* TaMo in Pm-3m, cubic: r2SCAN (remark: doubtful: the average over energy may be far from the value at the Fermi level itself, and can even change the other way) density of states within about 0.4 eV of the Fermi level 0.761 states/eV per atom
* WMo₂ReS₈ in P-6m2, hexagonal: LDA density of states within about 0.4 eV of the Fermi level 0.253 states/eV per atom
* Fe₇Co₄Mn₃ in P4/mmm, tetragonal: PBE density of states within about 0.4 eV of the Fermi level 0.994 states/eV per atom, spin polarisation near the Fermi level 7.37 %, largest spin moment on one atom 2.811 μB
* HfZr₂WCl₁₂ in R-3m, rhombohedral: PBE (remark: doubtful) density of states within about 0.4 eV of the Fermi level 0.434 states/eV per atom
* Mo₃NbS₄Se₄ in P3m1, trigonal: GFN1-xTB (tight binding) (remark: doubtful: it relaxed to a cell whose proportions differ from the given one's by over 8%) density of states within about 0.4 eV of the Fermi level 0.300 states/eV per atom
* spinel MgTi₂O₄, under an applied pressure of 2.5 GPa: RPBE density of states within about 0.4 eV of the Fermi level 0.584 states/eV per atom
* Zr₃Ta₃C₄Ge₂ in P3m1, trigonal: rev-vdW-DF2 density of states within about 0.4 eV of the Fermi level 0.558 states/eV per atom
* PdNiGeSi in Pm, monoclinic, -3% strain along the [100] axis, no transverse cell relaxation: PBEsol density of states within about 0.4 eV of the Fermi level 0.279 states/eV per atom, energy relative to the unstrained cell 10.45 meV/atom, uniaxial stress, positive in tension -8.177 GPa
* CdMnSe₂ in R-3m, rhombohedral: WC density of states within about 0.4 eV of the Fermi level 0.165 states/eV per atom, largest spin moment on one atom 4.299 μB
* AlBSb2 in C2/m: rev-vdW-DF2 density of states within about 0.4 eV of the Fermi level 0.183 states/eV per atom
* CoCu5Sn6 in R-3: AM05 density of states within about 0.4 eV of the Fermi level 0.456 states/eV per atom
* SrFeO₂ in P4/mmm, tetragonal, magnetic moments reversed on every other (100) plane: LDA (remark: doubtful) density of states within about 0.4 eV of the Fermi level 0.674 states/eV per atom